| Crystal | Symmetry | System | Theory | Remark | Result |
|---|---|---|---|---|---|
| a-InGaZnO4 (low density, 4.75 g/cc) | - | O atom (neighbours Ga at 1.85 Å (which has 4 O), Zn at 1.90 Å (4 O), Zn at 1.94 Å (4 O); 2.35 Å from the defect) at interstitial H (charge 0; as H on metal; nearest metals Zn at 1.8 Å, Zn at 1.8 Å, In at 2.7 Å, Ga at 2.9 Å and In at 3.1 Å) | DFT (r2SCAN) | a learned potential made the glass; the structure isn't a minimum in HSE06; this form is never the stable one in HSE06 | Fermi contact coupling A_iso of ¹⁷O -48.7 MHz; smallest-magnitude ¹⁷O A-tensor principal component -28.7 MHz; principal ¹⁷O hyperfine coupling constant of intermediate magnitude -29.1 MHz; largest-magnitude principal component of the oxygen-17 hyperfine interaction -88.4 MHz |
| monoclinic HfO2 | P21/c | C on O's site next to interstitial H, on the O site with 4 Hf neighbours at a mean 2.20 Å, net spin 1 μB at charge -2 and 0 μB at charge -3 | DD-r2SCAN | one charge is never the lowest (negative U); the pair isn't bound at some charges; the host also self-traps holes; such barriers missed their lab check, and real ones can be far lower | Marcus barrier height for hole trapping at the defect with charge -3 1.81 eV |
| an extra Zr atom in amorphous TaN | - | relaxed from the largest voids, mean over sites | RPBE on r2SCAN geometries | the same calculation in r2SCAN missed its lab check; a learned potential made the glass; single hops understate the barrier to diffusion | energy barrier of the most facile single hop 2.31 eV; insertion energy at the transition state of the easiest hop, with respect to bulk Zr 1.49 eV |
| gaseous CoH2F | - | name: fluorodihydridocobalt | CCSD(T)//ωB97X-D3(BJ) | not checked against measurements; a ground state's spin is unsure; a species has a lower, rearranged form; a structure keeps a stray imaginary mode | adiabatic electron affinity (AEA) 2.90 eV |
| isolated system of one neutral helium atom and one neutral rubidium atom | - | zero of energy at infinitely separated atoms, lowest electronic state obtained | scalar-relativistic Hartree-Fock | not checked against measurements | interaction energy ΔE_int at 0.7 Å 78.03 eV; interaction energy ΔE_int at 0.8 Å 52.25 eV; interaction energy ΔE_int at 0.9 Å 36.71 eV; interaction energy ΔE_int at 1 Å 26.55 eV; interaction energy ΔE_int at 1.1 Å 19.41 eV; interaction energy ΔE_int at 1.2 Å 14.16 eV |
| a Si dangling bond (backed by two Si and one O) near the interface of HfO2/SiO2 on Si(001) | - | 0.6 Å into the Si from interface 1, the upper (001) face of Si against SiO2, total charge 0, reaction: Si-H + HCl → Si-Cl + H2 | r2SCAN + transition-state theory with a kT/h prefactor | one path at one site in one model; the products have a lower arrangement; not checked against measurements | log10 of the reverse-reaction rate per second with zero-point vibrational energy correction, 125 °C -12.4; log10 of the reverse-reaction rate per second with zero-point vibrational energy correction, 400 °C -1.8 |
| gaseous tetrakis(tert-butoxo)titanium (Ti(OtBu)4) | - | C atom (bonded to O and 3 C; one of 4 alike), isolated molecule | PBEsol ΔSCF on r2SCAN+rVV10 geometries | - | C 1s photoelectron peak position on a vacuum-referenced binding-energy scale calibrated with one experimental line 291.82 eV; C 1s core-level shift with respect to C bound to 4 H atoms in gaseous CH4 0.98 eV |
| uncovered Ru(0001) compared with a SiOCH surrogate, methylated amorphous SiO2 carrying 2.8 Si-bound CH3 and 1.4 OH per nm² | - | initial uptake of (2,4-dimethylpentadienyl)(ethylcyclopentadienyl)ruthenium after the inhibitor butylphosphonic acid (100 Pa; a layer with a one-molecule gap in each cell wherever it stays, which leaves SiOCH with none), p_precursor = 10 Pa | transition-state theory on rev-vdW-DF2//r2SCAN+rVV10 (no better than guessing on published processes) | this method missed its lab check on sticking probabilities; first steps on ideal surfaces, not a film's selectivity; one patch of a glass that a learned potential made; the limits are for a further step that takes 1 s or no time; the slab may have a lower form; this approach missed its lab check on selectivity; uptake on Ru(0001) is rough; uptake on SiOCH may be too low | lower limit of log_10[R_uptake(Ru(0001))/R_uptake(SiOCH)] at 150 °C -25.5; upper limit of log10(R_Ru(0001)/R_SiOCH) for uptake at 150 °C -24.1 |